Calculated properties

We ran EAM (force field) on TaNiPdAu (F222, orthorhombic) and found that its mixing energy relative to TaPd2Au and TaNi2Au in the I4/mmm structure is 32.11 meV per atom.